Within HSE06 (partly with r2SCAN force constants) + T-matrix and Boltzmann transport, a Ca-on-Si substitution (Ca_Si) in 3C-SiC (charge -1, 1 unpaired electron, no free-carrier scattering, 1e20 defects/cm³) (remark: the same calculation in r2SCAN missed its lab check on dopants that give free carriers; the defect's scattering is probably a little low; leaves out scattering by the defect's spin or reorientation; may not be converged in the phonon mesh; from a small supercell, whose images affect the defect strongly) is found to have a relative reduction in κ_ph (300 K) of 59 % and an increase in thermal resistivity at 300 K of 2.6 m K/kW.